Relaxed structures from a DFT study of these cases:
- Rh in place of one Ti atom in the top plane of the Si/Ti-terminated C54-TiSi2(131) surface; axes a < b < c
- Rh in place of one Ti atom 0.6 Å below the Si/Ti-terminated C54-TiSi2(131) surface; axes a < b < c
- Rh in place of one Ti atom 2.8 Å below the Si/Ti-terminated C54-TiSi2(131) surface; axes a < b < c
- Rh in place of one Ti atom 4.6 Å below the Si/Ti-terminated C54-TiSi2(131) surface; axes a < b < c

They can include metastable forms, forms that only their symmetry keeps from distorting, and reference structures, such as a clean host or a free molecule. Many lattices were held, and may come from another functional. Learned potentials proposed many of the starting structures, and made any amorphous part.

A slab (1 Rh, 40 Si and 19 Ti atoms), relaxed in rev-vdW-DF2 with the first 18 atoms held:
60
Lattice="8.3057 0 0 -4.139 8.8658 0 0 0 23.3" pbc="T T F"
Si -1.577 3.965 5.5
Si 1.216 3.954 5.54
Ti 3.972 3.96 5.52
Ti -2.25 8.393 5.52
Si 0.507 8.398 5.5
Si 3.299 8.387 5.54
Si 0.493 1.588 6.075
Si 3.285 1.577 6.115
Ti 6.042 1.582 6.095
Ti -0.18 6.015 6.095
Si 2.576 6.021 6.075
Si 5.368 6.01 6.115
Ti -0.194 3.316 7.821
Si 2.562 3.321 7.801
Si 5.355 3.31 7.841
Si -0.868 7.743 7.841
Ti 1.889 7.749 7.821
Si 4.646 7.754 7.801
Si 4.607 0.956 8.325
Si -1.615 5.389 8.326
Ti 1.864 0.941 8.366
Si 7.421 0.933 8.382
Si 1.199 5.366 8.382
Ti 3.951 5.372 8.366
Si 1.177 2.666 10.132
Ti 3.957 2.673 10.113
Si 6.709 2.669 10.096
Ti -2.27 7.105 10.114
Si 0.476 7.099 10.076
Si 3.264 7.091 10.126
Si 0.47 0.311 10.657
Si 3.248 0.304 10.685
Ti 6.003 0.291 10.689
Ti -0.215 4.73 10.692
Si 2.556 4.724 10.666
Si 5.339 4.731 10.706
Ti -0.213 2.039 12.441
Si 2.531 2.049 12.385
Ti 1.85 6.447 12.383
Si 4.624 6.475 12.418
Si 5.354 2.022 12.466
Si -0.87 6.441 12.473
Si 0.415 8.537 12.918
Si 3.309 8.508 12.933
Si -1.642 4.096 12.974
Ti 3.924 4.097 12.988
Ti -2.288 8.539 12.987
Si 1.21 4.071 13.065
Si 6.593 1.392 14.643
Ti 3.914 1.438 14.668
Ti -2.275 5.876 14.7
Si 0.374 5.88 14.687
Si 1.174 1.388 14.759
Si 3.314 5.844 14.759
Rh 1.916 7.846 14.849
Ti -0.261 3.449 15.245
Si 2.476 3.549 15.289
Si 5.28 3.533 15.298
Si 4.544 7.943 15.262
Si -0.863 7.965 15.303

A slab (1 Rh, 40 Si and 19 Ti atoms), relaxed in rev-vdW-DF2 with the first 18 atoms held:
60
Lattice="8.3057 0 0 -4.139 8.8658 0 0 0 23.3" pbc="T T F"
Si -1.577 3.965 5.5
Si 1.216 3.954 5.54
Ti 3.972 3.96 5.52
Ti -2.25 8.393 5.52
Si 0.507 8.398 5.5
Si 3.299 8.387 5.54
Si 0.493 1.588 6.075
Si 3.285 1.577 6.115
Ti 6.042 1.582 6.095
Ti -0.18 6.015 6.095
Si 2.576 6.021 6.075
Si 5.368 6.01 6.115
Ti -0.194 3.316 7.821
Si 2.562 3.321 7.801
Si 5.355 3.31 7.841
Si -0.868 7.743 7.841
Ti 1.889 7.749 7.821
Si 4.646 7.754 7.801
Si 4.608 0.956 8.323
Si -1.61 5.393 8.319
Ti 1.863 0.942 8.368
Si 7.424 0.927 8.378
Si 1.197 5.364 8.373
Ti 3.949 5.373 8.362
Si 1.179 2.662 10.135
Ti 3.954 2.671 10.11
Si 6.709 2.658 10.085
Ti -2.276 7.111 10.106
Si 0.492 7.096 10.078
Si 3.265 7.098 10.121
Si 2.541 4.733 10.647
Si 0.464 0.314 10.675
Si 3.255 0.301 10.682
Ti 6.011 0.286 10.7
Ti -0.219 4.726 10.686
Si 5.348 4.724 10.685
Si 4.613 6.47 12.329
Si 2.551 2.02 12.388
Ti 1.88 6.443 12.44
Si -0.859 6.484 12.369
Ti -0.215 2.023 12.467
Si 5.346 1.994 12.479
Si -1.646 4.096 12.856
Ti 3.915 4.081 12.914
Si 1.204 4.048 13.026
Ti -2.297 8.526 12.98
Si 0.451 8.49 12.975
Si 3.325 8.48 13.088
Rh -2.267 5.87 14.435
Si 1.244 1.414 14.727
Ti 3.94 1.397 14.676
Si 6.577 1.407 14.673
Si 0.393 5.808 14.683
Si 3.295 5.795 14.693
Ti -0.278 3.451 15.225
Si 5.298 3.614 15.208
Ti 1.843 7.808 15.209
Si 2.581 3.493 15.295
Si -0.915 7.852 15.258
Si 4.601 7.888 15.264

A slab (1 Rh, 40 Si and 19 Ti atoms), relaxed in rev-vdW-DF2 with the first 18 atoms held:
60
Lattice="8.3057 0 0 -4.139 8.8658 0 0 0 23.3" pbc="T T F"
Si -1.577 3.965 5.5
Si 1.216 3.954 5.54
Ti 3.972 3.96 5.52
Ti -2.25 8.393 5.52
Si 0.507 8.398 5.5
Si 3.299 8.387 5.54
Si 0.493 1.588 6.075
Si 3.285 1.577 6.115
Ti 6.042 1.582 6.095
Ti -0.18 6.015 6.095
Si 2.576 6.021 6.075
Si 5.368 6.01 6.115
Ti -0.194 3.316 7.821
Si 2.562 3.321 7.801
Si 5.355 3.31 7.841
Si -0.868 7.743 7.841
Ti 1.889 7.749 7.821
Si 4.646 7.754 7.801
Si 4.605 0.964 8.317
Si -1.61 5.384 8.318
Ti 1.863 0.936 8.365
Si 7.419 0.938 8.375
Si 1.215 5.355 8.393
Ti 3.946 5.376 8.387
Si 0.471 7.109 10.049
Si 1.192 2.651 10.144
Ti 3.956 2.662 10.124
Si 6.718 2.661 10.093
Ti -2.267 7.096 10.103
Si 3.293 7.126 10.098
Si 2.533 4.74 10.604
Si 0.468 0.295 10.675
Si 3.277 0.286 10.712
Ti 6.005 0.303 10.658
Ti -0.209 4.72 10.666
Si 5.335 4.717 10.666
Rh 1.953 6.487 12.275
Ti -0.214 2.038 12.422
Si 2.511 2.042 12.371
Si 5.343 1.983 12.442
Si -0.899 6.398 12.443
Si 4.68 6.434 12.368
Si 0.455 8.453 12.913
Si -1.625 4.063 12.962
Ti 3.935 4.072 12.967
Ti -2.271 8.475 12.978
Si 1.222 4.147 13.108
Si 3.32 8.467 13.078
Ti 3.939 1.378 14.639
Si 1.231 1.394 14.667
Si 6.562 1.438 14.671
Ti -2.283 5.815 14.653
Si 3.304 5.828 14.707
Si 0.353 5.827 15.037
Ti -0.259 3.435 15.197
Si -0.852 7.878 15.227
Ti 1.841 7.872 15.182
Si 4.55 7.882 15.234
Si 2.491 3.504 15.251
Si 5.227 3.522 15.296

A slab (1 Rh, 40 Si and 19 Ti atoms), relaxed in rev-vdW-DF2 with the first 18 atoms held:
60
Lattice="8.3057 0 0 -4.139 8.8658 0 0 0 23.3" pbc="T T F"
Si -1.577 3.965 5.5
Si 1.216 3.954 5.54
Ti 3.972 3.96 5.52
Ti -2.25 8.393 5.52
Si 0.507 8.398 5.5
Si 3.299 8.387 5.54
Si 0.493 1.588 6.075
Si 3.285 1.577 6.115
Ti 6.042 1.582 6.095
Ti -0.18 6.015 6.095
Si 2.576 6.021 6.075
Si 5.368 6.01 6.115
Ti -0.194 3.316 7.821
Si 2.562 3.321 7.801
Si 5.355 3.31 7.841
Si -0.868 7.743 7.841
Ti 1.889 7.749 7.821
Si 4.646 7.754 7.801
Si 7.448 0.925 8.299
Si 4.575 0.961 8.251
Si -1.62 5.391 8.316
Ti 1.867 0.938 8.374
Si 1.204 5.369 8.383
Ti 3.946 5.377 8.369
Si 6.696 2.651 10.026
Si 1.177 2.668 10.124
Ti 3.964 2.689 10.081
Ti -2.256 7.146 10.101
Si 0.463 7.135 10.06
Si 3.318 7.118 10.184
Si 0.515 0.323 10.697
Si 3.239 0.329 10.68
Rh 6.019 0.28 10.666
Ti -0.189 4.717 10.682
Si 5.378 4.733 10.688
Si 2.552 4.753 10.66
Si 2.594 2.038 12.392
Si -0.839 6.44 12.424
Si 4.651 6.478 12.355
Ti -0.162 2.011 12.483
Si 5.412 1.958 12.462
Ti 1.939 6.448 12.466
Si -1.607 4.067 12.904
Ti 3.969 4.086 12.917
Si 1.241 4.064 13.037
Ti -2.245 8.533 12.973
Si 0.475 8.454 12.972
Si 3.419 8.457 13.212
Ti 3.991 1.369 14.592
Si 6.609 1.42 14.629
Ti -2.223 5.815 14.643
Si 0.407 5.839 14.668
Si 3.4 5.798 14.746
Si 1.286 1.375 14.793
Ti -0.231 3.424 15.197
Si 2.593 3.471 15.226
Si 5.263 3.505 15.242
Ti 1.869 7.842 15.218
Si -3.647 7.893 15.343
Si -0.916 7.941 15.27
